Computed values

| Formula | Symmetry | Theory | Result |
|---|---|---|---|
| PtAu$_2$Zn$_7$ | P3m1, #156 | DFT-r2SCAN | stiffness coefficient c$_{11}$ 142 GPa; stiffness coefficient c$_{12}$ 115 GPa; stiffness coefficient c$_{13}$ 80.3 GPa; stiffness coefficient c$_{33}$ 142 GPa; stiffness coefficient c$_{44}$ 9.5 GPa; stiffness coefficient c$_{14}$ -6.8 GPa |
| Sc$_2$Ir$_5$Sn | Pbam, #55 | DFT-r2SCAN | stiffness coefficient c$_{11}$ 398 GPa; stiffness coefficient c$_{12}$ 133 GPa; stiffness coefficient c$_{13}$ 171 GPa; stiffness coefficient c$_{22}$ 384 GPa; stiffness coefficient c$_{23}$ 158 GPa; stiffness coefficient c$_{33}$ 345 GPa |
| Ti$_2$AuC | R$\bar{3}$m, #166 | DFT-r2SCAN | stiffness coefficient c$_{11}$ 284 GPa; stiffness coefficient c$_{12}$ 97.5 GPa; stiffness coefficient c$_{13}$ 117 GPa; stiffness coefficient c$_{33}$ 314 GPa; stiffness coefficient c$_{44}$ 75.8 GPa; stiffness coefficient c$_{14}$ 36.3 GPa |
| RbCaBr$_3$ | Pnma, #62 | r2SCAN+rVV10 | stiffness coefficient c$_{11}$ 39.2 GPa; stiffness coefficient c$_{12}$ 14.4 GPa; stiffness coefficient c$_{13}$ 20.2 GPa; stiffness coefficient c$_{22}$ 42.9 GPa; stiffness coefficient c$_{23}$ 15.0 GPa; stiffness coefficient c$_{33}$ 26.2 GPa |